Simulation summary

When yttrium at the coincidence-lattice interface between the (110) face of Mo and the (001) face of TiN (one solute atom per 0.84 nm², matched at 12:10 surface cells, rotated by 26.2°, TiN strained by -1.9% and -4.1%) is calculated with RPBE (remark: the same calculation in r2SCAN missed its lab check; an idealized interface, with no sites tried inside the TiN; the fracture surfaces are metastable), the Rice-Wang ΔW_sep per solute, solute retained on the cleaved TiN surface (< 0 embrittling) is 1.94 eV. We ran r2SCAN+rVV10 on the ligand transfer F* + Ga(NMe2)3 → NMe2* + GaF(NMe2)2, which hands NMe2 to a top Ga atom (originally bonded to 5 F) on fivefold site of GaF₃(01-12) (2.01 nm² cell) (remark: the saddle may be that of another motion) and found that its nitrogen-gallium distance in the transition-state geometry, for the bond that forms is 1.90 Å, its gallium-fluorine distance in the transition-state geometry, for the bond that forms is 1.86 Å, its interatomic Ga-N distance in the activated complex (bond cleaved by the reaction) is 3.45 Å and its lower bound on the imaginary frequency of the transition state is 46 cm^-1. When an extra nickel atom in organosilicate glass (SiCOH) in which every Si bears one methyl group (Fermi level at mid-gap) is calculated with DD-PBE0 on r2SCAN geometries (remark: not checked against measurements; the glass is a bond-switching model; a higher charge may be more stable), the energetically favoured charge state is 1 e. When the Ge-P pair (Ge(Si)–P(Si)) in β-silicon nitride (net spin 1 μB at charge 0 and 0 μB at charge -1, in a metastable form at charge 0) is calculated with DFT-r2SCAN (remark: one charge is never the lowest (negative U); it has rearranged away from the named sites; one vibration describes it poorly; such barriers missed their lab check, and real ones can be far lower), the ΔEb for electron capture, q = 0 (classical, from potential energy curves along the configuration coordinate) is 0.08 eV and the Marcus barrier for electron capture in charge state 0 is 0.02 eV. When a Ga atom (bonded to 3 C, and to 3 Co of the surface) of intact adsorbed GaMe3 on clean Co(0001) (coverage 1.19 per nm²) is calculated with r2SCAN ΔSCF on r2SCAN+rVV10 geometries (remark: not checked against measurements; at best metastable, as a reacted form is lower), the work-function-corrected Ga 2p3/2 core-level shift relative to Ga bonded to 3 C in gaseous GaMe3 (adsorbate-free surface Φ added) is -2.44 eV, the initial-state part of the Ga 2p3/2 shift (relative to Ga bonded to 3 C in gaseous GaMe3, after adding the adsorbate-free surface's work function) is 0.55 eV and the final-state (screening) part of the Ga 2p3/2 shift (relative to Ga bonded to 3 C in gaseous GaMe3, after adding the adsorbate-free surface's work function) is -2.99 eV. We ran r2SCAN with HSE06 band edges on Se on O's site in HfZrO4 in P-1 (an ordered alloy, on the 2i site with 1 Hf + 2 Zr + 1 O neighbours at a mean 2.20 Å, in the growth that favours it most, with chemical potentials relative to the elements of -0.21 eV for Se and -3.46 eV for O) (remark: an unsure finite-size correction; not checked against measurements) and found that its formation energy E_f of the defect with charge +6 for a Fermi level at the top of the valence band is -5.79 eV, its formation energy E_f of the defect with charge +5 for a Fermi level at the top of the valence band is -4.59 eV and its formation energy E_f of the defect with charge +4 for a Fermi level at the top of the valence band is -4.18 eV. We ran RPBE//rev-vdW-DF2 on CoCl₂* → CoCl* + Cl* on Al/Co-terminated CoAl(110) with 5.5 preadsorbed C₂H₅ per nm² (0.91 nm² cell) (remark: the program warned about an electronic state; the layer rearranges into a higher form than its reference, and a lower one may exist; the saddle has no imaginary mode on a rigid slab; the search may have missed a lower arrangement of the layer; the top lies below the separated reactants or products) and found that its reverse Ea relative to isolated adsorbed products is 0.83 eV. We ran optB88-vdW//rev-vdW-DF2 on the reaction Al(iPr-amd)Cl2* → Al(iPr-amd)Cl* + Cl* on Al/Cu-terminated θ-CuAl2(101) (iPr-amd: N,N'-diisopropylacetamidinate) (remark: this method puts whole depositions too far uphill) and found that its ΔrE for separately adsorbed species is -0.23 eV. When Si₃H₈(ads) → SiH₃SiH₂SiH₂(ads) + H(ads) on C54 TiSi₂(111) (Si termination, CH₃CH(CH₃)O precoverage 4.4 nm⁻²) (1.36 nm² cell) is calculated with r2SCAN+rVV10//rev-vdW-DF2 (remark: the same calculation in rev-vdW-DF2 missed its lab check on clean surfaces' barriers; the layer has a lower arrangement that the search missed; the saddle has no imaginary mode on a rigid slab; the surface itself rearranges; counts from the reactant's rearranged layer; the top may be too high, as its layer is in a higher form than the reactant's; the search may have missed a lower arrangement of the layer; the barrier may be too low, as DFT didn't follow the whole path), the ETS relative to the gas-phase reactant is 1.53 eV. When the reaction CH3CH(CH3)OH* → CH3C(CH3)OH* + H* on Mo(110) precovered with 4.5 N(CH3)2 per nm² (1.12 nm² cell) is calculated with harmonic transition-state theory on RPBE//rev-vdW-DF2 (remark: the layer rearranges into a higher form than its reference, and a lower one may exist; may be too fast, as any rise to the separated fragments isn't counted), the log10 of the reactive sticking coefficient at 300 °C, neglecting site blocking by the layer is -33.1. When the recoil ejection of Si(OH) from the surface of Si₀.₅Ge₀.₅(100) terminated with OH on the Si and H on the Ge of every mixed Si–Ge dimer, in an alternating arrangement along the row (kick along the outward normal to the group Si(OH) as a whole, which has 3 Si-Ge bonds to the surface and whose Si lies 2.10 Å below the highest atom, 1.22 nm² cell at 0 K) is calculated with DFT-r2SCAN (remark: not checked against measurements), the frozen-fragment dissociation energy for loss of neutral Si(OH) is 5.71 eV. When an O vacancy close to the SiO₂/Al₀.₂₅Ga₀.₇₅N interface for the two polar orientations of Al₀.₂₅Ga₀.₇₅N (3.6 Å into the amorphous SiO2 from interface 1, the metal face, (0001), of Al0.25Ga0.75N against SiO2, at a site bonded to 2 Si) is calculated with HISS (remark: one site in one model; the same calculation in HSE06 missed its lab check), the effective correlation energy U (negative for negative-U behavior), charge state +1 is 0.87 eV.